DFT results

r²SCAN+rVV10 with HSE06 band edges gives P-421m BaTe3(101) on P4/nmm LaCuOS(101) a valence offset (film less substrate) of -0.414 eV and a conduction offset (film less substrate) of -1.89 eV.
r2SCAN meta-GGA predicts that the (100) surface of Zn8TeSe7 (F-43m) has a surface energy of 0.6 J/m2.
r²SCAN+rVV10 predicts that body-centered tetragonal In(110)/kagome CoSn(10-10), coincidence cell 2 has a work of separation of 2.03 J/m², a shortest distance across of 2.57 Å and a contact potential of -0.271 eV.
r²SCAN+rVV10 with HSE06 band edges gives a CrB-type NiB(010) contact to orthorhombic GeAsSe(001) (remark: this method failed a lab check: a barrier's change between two metals on one substrate) an electron barrier of 0.842 eV and a hole barrier of 1.44 eV.
r²SCAN+rVV10 with HSE06 band edges gives a fcc Cu(110) contact to triclinic HfZrO4(001) [baddeleyite (001)], coincidence cell 2 (remark: this method failed a lab check: a barrier's change between two metals on one substrate) an electron barrier of 1.30 eV and a hole barrier of 4.07 eV.
r²SCAN+rVV10 with HSE06 band edges predicts that tetragonal AlInAs2(112) [zincblende (110)] on a rhombohedral B6As(10-11) substrate has a valence offset (film less substrate) of 0.878 eV and a conduction offset (film less substrate) of -1.11 eV.
r²SCAN+rVV10 predicts that Fm-3m Co2MnSi(110) on Pnma YScO3(100) (remark: this method failed a lab check: work of separation) has a work of separation of 1.75 J/m².
r²SCAN+rVV10 gives hexagonal Mg(0001)/hexagonal CrSb(10-10) a work of separation of 1.49 J/m², a shortest distance across of 2.74 Å and a contact potential of -1.12 eV.